DFT results

* gaseous LaCl2(NEt2), name: dichloro(diethylamido)lanthanum: ωB97M-V without VV10//ωB97X-D3(BJ) dipole moment μ 4.21 D
* gaseous TiEt4, name: tetraethyltitanium: ωB97M-V without VV10//ωB97X-D3(BJ) dipole moment μ 0.06 D
* gaseous MoO(Si(CH3)3(O))Cl3: ωB97X-D3(BJ) μ 4.74 D
* gaseous ZnC7H14O, the monomer of Zn4(C5H9O)4(Et)4 (C5H9O has SMILES [O-]CC1CCC1), derived from the crystal (space group I41/a, 2 formula units per primitive cell): rev-vdW-DF2 μ 1.72 D, lowest vibrational frequency in the harmonic approximation 14 cm-1
* gaseous Al2Ni(acac)4(OiPr)4, from the crystal with space group Ccce, 2 formula units per primitive cell: rev-vdW-DF2 μ 0.00 D, average Al–O bond length 1.898 Å, average Ni–O bond length 1.942 Å
* gaseous V2(OiPr)8, derived from the crystal (space group P-1, 1 formula unit per primitive cell): rev-vdW-DF2 μ 0.05 D, lowest vibrational frequency in the harmonic approximation 17 cm-1, average V–O bond length 1.894 Å, mean ligand-bridged V–V distance 3.206 Å
* gaseous Sn(CH3O)2: ωB97X-D3(BJ) μ 1.87 D
* gaseous Rh(CH3O)3: ωB97X-D3(BJ) μ 3.55 D
* gaseous Zr(OH)3F: ωB97X-D3(BJ) μ 3.00 D
* gaseous Hf(C17H29)(C7H7) (C17H29 has SMILES CC(C)(C)c1cc(C(C)(C)C)[c-](C(C)(C)C)c1, C7H7 has SMILES C1=CC=C[CH-]C=C1), from the crystal with space group P21/c, 4 formula units per primitive cell, hypothetical packing copied from the Zr analogue: rev-vdW-DF2 μ 2.82 D, average Hf–C bond length 2.382 Å
* gaseous Ta(NH2)I4: ωB97X-D3(BJ) μ 1.86 D
* gaseous SiCl(CH3)2(NH2): ωB97X-D3(BJ) μ 1.94 D